Calculated properties

4H-SiC(0001) slab whose top-layer Si atoms are each capped with a single F, etch step (*C)3SiF + H(g) → Si-H-C, with the radical bridging the two atoms whose bond has parted (H• breaking the Si-C back bond, from the C side), in-plane cell area of 0.98 nm² | HSE06-D3(BJ)//r2SCAN+rVV10 (remark: on the hexagonally stacked one of this polytype's two terraces) | calculated E_gap (thin slab, incl. surface states, before reaction) 3.38 eV | highest occupied level of the slab relative to the vacuum level before reaction -9.10 eV | lowest unoccupied orbital energy of the initial slab on the absolute vacuum scale -5.72 eV | calculated electronic gap of the thin product slab (surface states included, no gas-phase products present) 1.31 eV | slab HOMO energy vs. vacuum after reaction, with any gas-phase product removed -7.07 eV | E_LUMO of the reacted slab (E_vac = 0, any gas product removed) -5.76 eV
bare (-111) surface of monoclinic HfO2, surface Hf atom (bonded to 6 O, and to F of the adsorbate; 0.9 Å below the adsorbate-free surface's top heavy atom; one of 2 alike) beside reacted hexafluorobutadiene (split into C4F5 (on Hf and O) and F (on Hf)), 0.76 nm⁻² coverage | PBEsol ΔSCF on r2SCAN+rVV10 geometries (remark: its lab check passed, but had no case like this; its calibration, in a metal, may not carry over; other products may be lower; less sure for a transition metal in a compound) | Hf 4f7/2 core-electron binding energy (CEBE) from the adsorbate-free substrate's vacuum level on a scale anchored to one measured line 21.39 eV
amorphous MoO3, OH coverage 4.1 nm⁻² (native MoOx model), reaction Ru(acac)2(CO)2 → Ru(acac)2(CO)* + CO (Ru(acac)2(CO)2 = bis(acetylacetonato)dicarbonylruthenium), supercell area of 1.46 nm² | r2SCAN+rVV10 (remark: this method missed its lab check on barriers; from a constrained structure, not a true saddle; its electronic state is in doubt; one patch of a glass that a learned potential made) | activation barrier from the adsorbed state 1.94 eV | transition-state energy relative to the separated reactants 0.69 eV
isolated slab with 8 metal-atom layers built from bulk P21/c Hf0.5Zr0.5O2 in the (011) orientation, alternating Hf and Zr planes, 3 O replaced by NH per 38 Å² cell on each surface | LDA on r2SCAN+rVV10 geometries (remark: not checked against measurements; sensitive to the arrangement of H) | absolute difference in E_vac between the top and bottom surfaces 0.02 eV
zinc-blende SiGe, Fe in an interstitial position, an ordered alloy, charge +1, spin 3/2, about C3v symmetry, nucleus: Ge with 4 Si at 2.40 to 2.44 Å and 1 Fe at 2.84 Å, 2.84 Å from the atom with the most spin, mean of 3 alike | HSE06 (remark: the isotropic part lacks core polarization) | ⁷³Ge isotropic HF parameter a -2.75 MHz | anisotropic ⁷³Ge hyperfine coupling constant b (A∥ = a + 2b) 0.23 MHz
CHNH2 adsorbed on Si-terminated ZrSi2(021) (axes c < a < b) | rev-vdW-DF2 | adsorbate net charge from Bader charge analysis -0.84 e | Δφ on adsorption at 0.92 nm² per adsorbate -0.76 eV | highest adsorbate normal-mode frequency (harmonic approximation) 3446 cm^-1
single gas-phase pair of neutral Si and I atoms, lowest state identified, spin-unrestricted SCF | scalar-relativistic r2SCAN | excess of α over β electrons at an interatomic distance of 1.2 Å 1 | excess of α over β electrons at an interatomic distance of 1.3 Å 1 | excess of α over β electrons at an interatomic distance of 1.4 Å 1 | excess of α over β electrons at an interatomic distance of 1.5 Å 1 | excess of α over β electrons at an interatomic distance of 1.6 Å 1 | excess of α over β electrons at an interatomic distance of 1.8 Å 1
Mo (110), bare, reaction HfCl4 → HfCl3* + Cl* at a full inhibitor layer of acetylacetone (enol) (bound by Hacac → C5H7O2* + ½ H2; 3.3 per nm²), less one molecule per cell,, supercell area of 1.54 nm² | optB88-vdW//r2SCAN+rVV10 (remark: not checked against measurements) | transition-state energy relative to the separated reactants -1.20 eV | activation barrier from the adsorbed state 0.22 eV | inhibitor-induced shift in transition-state energy (inhibited minus uninhibited surface, each at its best site) 1.56 eV | ΔE_r for forming the adsorbed products from the non-interacting reactants -1.41 eV
aqueous-phase ligand substitution [Cu(H2O)6]²⁺ + C4H4NO2⁻ → [Cu(C4H4NO2)(H2O)4]⁺ + 2 H2O, ligand, in any protonation state: succinimidate | r2SCAN-D4/SMD//B3LYP-D4 with 12 explicit outer waters (remark: the same calculation in ωB97M-V/SMD missed its lab check; the method's mean absolute error on like measurements is 1.9 log units; a structure keeps a stray imaginary mode) | lg K for complex formation at 25 °C 9.0
single gas-phase pair of neutral S and W atoms, lowest state identified, spin-unrestricted SCF | scalar-relativistic Hartree-Fock (remark: unlike r2SCAN's) | excess of α over β electrons at an interatomic distance of 0.4 Å 2 | excess of α over β electrons at an interatomic distance of 0.6 Å 2 | excess of α over β electrons at an interatomic distance of 0.8 Å 2 | excess of α over β electrons at an interatomic distance of 0.9 Å 2 | excess of α over β electrons at an interatomic distance of 1.1 Å 2 | excess of α over β electrons at an interatomic distance of 1.2 Å 6
Rh (#225), H in an interstitial site at the coherent twin boundary with (111) twin plane | RPBE on r2SCAN geometries (remark: not checked against measurements) | ΔE_seg, most favourable site in the fault, negative values favouring segregation 0.012 eV
gas-phase dissociative ionization e⁻ + BMeF → BMe + F⁺ + 2 e⁻ | B2GP-PLYP-D3(BJ)//ωB97X-D3(BJ) (remark: not checked against measurements) | thermochemical threshold E_th(0 K) 23.42 eV
SiBr3I adspecies on the Si termination of NbSi2(10-12) | rev-vdW-DF2 | minimum adsorbate–surface I–Nb distance 2.98 Å | minimum adsorbate–surface I–Si distance 3.12 Å | length of the longest Br-Si bond within the adsorbed species 2.24 Å | Si-I bond length of the adsorbed species 2.57 Å
amorphous Ga-Zn mixed oxide with a molar Ga-to-Zn ratio of 2:1, O atom (bonded to 3 Ga at 1.86 to 2.02 Å), pristine, quenched model 2 | r2SCAN (remark: such values missed their lab check; a learned potential made the glass) | ¹⁷O quadrupole coupling constant (C_Q) 3.67 MHz | EFG asymmetry parameter η 0.85
silicon oxidation by aqueous H2O2 in the cluster approximation (Si-Si bond of Si(SiH3)F2-SiH3), 3 more waters included explicitly, 1 mol dm⁻³ etchant, oxidation proceeds stepwise | LC-ωPBE-D3(BJ)/SMD//B3LYP-D4 (remark: this method missed its lab check) | G_rel of the reactant complex (RC) at 25 °C, with the infinitely separated reactants set to zero 26.2 kJ/mol | Gibbs free energy difference ΔG at 25 °C of transition state 1 (Si-O formation accompanied by H transfer) with respect to the sum of the isolated reactants 40.1 kJ/mol | Gibbs free energy change for forming the intermediate adduct from the separated reactants at 25 °C 39.5 kJ/mol | second transition-state free energy at 25 °C for silicon–oxygen bond formation with hydrogen transfer and cleavage of the Si–Si and O–O bonds, referenced to infinitely separated reactants 79.6 kJ/mol | ΔG of the product complex vs. separated reactants (25 °C) -514.7 kJ/mol
wurtzite ZnO with 25% Na and 25% Ga on the cation sublattice, zero pressure, one Zn24Na12Ga12O48 SQS | HSE06 on r2SCAN+rVV10 geometries (remark: this method missed its lab check) | calculated energy gap (counting any defect levels) 1.59 eV
a-InGaZnO (In:Ga:Zn = 5:1:3), O atom (neighbours Ga at 1.86 Å (which has 4 O), Zn at 1.96 Å (4 O), In at 2.22 Å (6 O), In at 2.41 Å (6 O)), defect-free, melt-quenched sample 4, broadened by 1 eV, energy scale aligned to the experimental peak of ZnO | r2SCAN with a full core hole (remark: such values missed their lab check; a learned potential made the glass) | photon energy at which the O K-edge absorption cross section first reaches 0.25 Mb 532.34 eV | center of gravity of the O K-edge absorption from 528 to 548 eV 538.37 eV | energy of the 1st of 2 peaks in the oxygen K-edge X-ray absorption spectrum 534.6 eV | position of the 2nd of 2 oxygen K-edge absorption peaks 537.9 eV
amorphous In-Ga mixed oxide with a molar In-to-Ga ratio of 3:1, O atom (bonded to 4 In at 2.11 to 2.32 Å), pristine, quenched model 4 | r2SCAN with semicore states (remark: such values missed their lab check; a learned potential made the glass) | ¹⁷O quadrupole coupling constant (C_Q) -1.50 MHz
wurtzite Al0.67Sc0.33N with 18.8% Zn on the cation sublattice compensated by V_N on 6.25% of N sites, fully relaxed, single Al23Sc16Zn9N45 SQS, single domain | LDA (remark: not checked against measurements) | elastic stiffness constant C11 249 GPa | elastic stiffness constant C12 143 GPa | elastic stiffness constant C13 119 GPa | elastic stiffness constant C33 148 GPa | elastic stiffness constant C44 82 GPa
HfSiO4 (I41/amd), P on Si's site, in its lowest form at each charge | HSE06 (remark: not checked against measurements) | formation energy change ΔE_form at the VBM for defect charge +1 and a -1.5% hydrostatic change in cell volume -36 meV | formation energy change ΔE_form at the VBM for defect charge +1 and a +1.5% hydrostatic change in cell volume 35 meV | E_form(ε_biax = -2%) − E_form(ε_biax = 0), (001) plane, q = +1, E_F = E_V -9 meV | E_form(ε_biax = +2%) − E_form(ε_biax = 0), (001) plane, q = +1, E_F = E_V -17 meV | change in defect formation energy at -1% strain under uniaxial stress along [100] for charge state +1, most favorable orientation, Fermi level at the VBM 1 meV | change in defect formation energy at +1% strain under uniaxial stress along [100] for charge state +1, most favorable orientation, Fermi level at the VBM -3 meV
a parallel bilayer of PtS2 on H-MoTe2 in AbA BcA stacking, sites lettered from the bottom, anions in capitals, strained to a common lattice | r2SCAN+rVV10 (remark: not checked against measurements) | interlayer distance between facing atomic planes 3.153 Å | electrostatic potential offset between vacuum plateaus (top minus bottom) -387.8 mV | interlayer shear mode of rigid layers 19.2 cm^-1 | rigid-layer compressional mode frequency 26.4 cm^-1 | areal density of electrons transferred from the bottom to the top layer 12.49 ×10¹² cm⁻²
*SiH3CH3 → *SiH2CH3 + *H on NiSi2(111) (Si-terminated) | harmonic transition-state theory on r2SCAN+rVV10//rev-vdW-DF2 (remark: the same calculation in rev-vdW-DF2 missed its lab check on barriers) | log10 of the rate constant of the forward reaction in s⁻¹ at 200 °C 5.4 | log10 of the rate constant of the forward reaction in s⁻¹ at 300 °C 6.5 | log10 of the rate constant of the forward reaction in s⁻¹ at 400 °C 7.3 | log₁₀(k_−1/s⁻¹), reverse step, per site with θ = 1 for each reacting adsorbate, T = 300 °C -1.1 | log10 of the reactive sticking coefficient at 300 °C -6.1
β-Si3N4(0001) with 6.0 NH2 and 6.0 NH per nm², reaction N-BCl2* + NH3 + NH3 → N-BCl(NH2)* + NH3·HCl (co-reactant's ligand exchange; following N-H* + BCl3 → N-BCl2* + HCl; the grafted B is bonded to one NH of the surface), 1.50 nm² cell | ωB97M-V//r2SCAN+rVV10 with a CCSD(T) cluster correction (remark: r2SCAN+rVV10 missed its lab check on barriers) | activation energy from the adsorbed state 0.63 eV | transition-state energy relative to the separated reactants -0.68 eV | reverse reaction barrier relative to the adsorbed product state 0.63 eV
CaAl2Ge2 (P-3m1), r2SCAN structure | r2SCAN+SOC + Boltzmann transport with a constant mean free path (remark: the same calculation in r2SCAN missed its lab check; its Fermi surface is small, so slight doping could change this greatly; the mean Hall coefficient's sign depends on the scattering that is assumed; so anisotropic that a polycrystal's value can lie far from the mean) | ordinary low-field Hall coefficient R_H for B ∥ a at 295 K (negative for electrons) -41.6 ×10⁻¹⁰ m³/C | ordinary Hall resistivity per unit field ρ_H/B at 295 K for weak B along c (negative for electron-like conduction) -83.5 ×10⁻¹⁰ m³/C | ordinary Hall coefficient R_0 in the weak-field limit at 295 K, averaged over directions (negative for electron-like carriers) -55.6 ×10⁻¹⁰ m³/C
SiOCN (amorphous, 11 at% H, model formula Si40O40N18C10H14), reaction Si-O + H2O → Si-OH + H-O of one molecule with one Si-O bond, single typical site: bond length 1.62 Å, Si under attack with 3 O and 1 N neighbors, departing O with 2 Si neighbors and a bond angle of 120° | PBE0-D3(BJ) on r2SCAN+rVV10 geometries (remark: not checked against measurements; the glass is a bond-switching model) | pre-reactive complex energy relative to the separated reactants (free molecule and empty glass) -0.60 eV
the reaction Al(CH3)Cl* → Al(CH3)* + Cl* on Al-terminated γ-TiAl(110) | optB88-vdW//rev-vdW-DF2 (remark: the same calculation in rev-vdW-DF2 missed its lab check) | energy barrier for the surface reaction from the adsorbed initial state 0.15 eV
Ru(0001), with a quarter layer of O in hcp hollows (2×2), surface Ru atom (bonded to H and 9 Ru; 1.2 Å below the adsorbate-free surface's top heavy atom) beside the adsorbed product of the step Hf(NMe2)4 → Hf(NMe2)3* + NMe2*, coverage 0.99 per nm² | RPBE ΔSCF on r2SCAN+rVV10 geometries (remark: its lab check passed, but had no case like this; the product may have lower forms) | Fermi-referenced Ru 3d5/2 XPS binding energy calibrated to a single measured peak 279.53 eV | ΔE_B(Ru 3d5/2) relative to the substrate line -0.46 eV
gas-phase dissociative ionization e⁻ + BBr3(py) → BBr2(py) + Br⁺ + 2 e⁻, py: pyridine | ωB97M-V//ωB97X-D3(BJ) (remark: not checked against measurements) | thermochemical threshold E_th(0 K) 14.65 eV
gas-phase dissociation GaCl2(dmae)⁺ → GaCl2 + dmae⁺ (rearranged), dmae: 2-dimethylaminoethoxo | ωB97M-V//ωB97X-D3(BJ) (remark: not checked against measurements) | energy of dissociation at 0 K 0.56 eV
N on O's site in amorphous In-Ga-Zn oxide (In:Ga:Zn = 2:2:1), at an O site originally bonded to Ga at 1.89 Å, In at 2.08 Å, In at 2.09 Å, Fermi level at the conduction band minimum, against ½N2 and ½O2 | HSE06 (remark: a learned potential made the glass; not checked against measurements, and a related check on crystals missed; a single hole may be bound too weakly; one site in one model) | ΔE_f (charge 0) 4.54 eV
one Cl atom replacing one O atom in a-InGaZnO4, O site coordinated by one Zn (1.97 Å), one Ga (2.01 Å) and two In (2.11, 2.54 Å) in the pristine host | HSE06 (remark: a learned potential made the glass; not checked against measurements; one site in one model; includes a lasting rearrangement of the glass) | E_CBM - E(+1/-1) -0.81 eV
monoclinic ZrO2 (#14), W atom occupying a Zr lattice site | G0W0 from r2SCAN + r2SCAN relaxation energies (remark: spin-orbit coupling matters here, and is left out; less sure for a partly filled d or f shell; the host's gap may be too narrow; not converged with the cell's size; not checked against measurements) | E(+2/+1) - E_VBM 2.93 eV